Calculated properties

compound	case	functional	remark	energy of the most strongly bound state found relative to the separated reactants [eV]	E(separated products) − E(most strongly bound state found) [eV]
LaF3(0001) surface	ligand transfer F* + AlCl(CH3)2 → Cl* + AlF(CH3)2, which hands Cl to a top La atom (originally bonded to 9 F; already with 2 Cl in place of as many F), 1.33 nm² cell	RPBE//r2SCAN+rVV10	not checked against measurements	-1.01	0.91